Simulation summary

Calculations on an excess Mo atom in non-crystalline Zr₂Al₂O₇ (charge +3, mean over cells) with HSE06 on r²SCAN geometries (remark: not checked against measurements; a learned potential made the glass; a lower path may be missing; a saddle is unconfirmed) yield an activation barrier for moving 10 Å from the ground-state site of 5.85 eV.

With r²SCAN+rVV10 on r²SCAN geometries, we obtain for an interstitial sodium impurity in amorphous hydrogenated silicon-rich nitride (SiN:H, 13% H) (charge +1, mean over cells) (remark: not checked against measurements; the glass is a bond-switching model; a lower path may be missing) an activation barrier for moving 10 Å from the ground-state site of 2.31 eV.